When Sc2Ni2Rh4P (I4/mmm) is calculated with r2SCAN, the optical dielectric constant (real part, 633 nm) is -1.9 and the dielectric loss factor ε″ at 633 nm wavelength is 29. We ran r2SCAN on AlTi<sub>3</sub>B<sub>4</sub> (Pmmm, No. 47) and found that its optical dielectric constant (real part, 633 nm) is 2.7 and its dielectric loss factor ε″ at 633 nm wavelength is 21. We ran r2SCAN on Ca2NiRuSn4 (Amm2) and found that its optical dielectric constant (real part, 633 nm) is 4.0 and its dielectric loss factor ε″ at 633 nm wavelength is 15. When AlGa<sub>3</sub>Au<sub>4</sub>La<sub>2</sub> (P-4m2, No. 115) is calculated with r2SCAN, the optical dielectric constant (real part, 633 nm) is -2.6 and the dielectric loss factor ε″ at 633 nm wavelength is 18.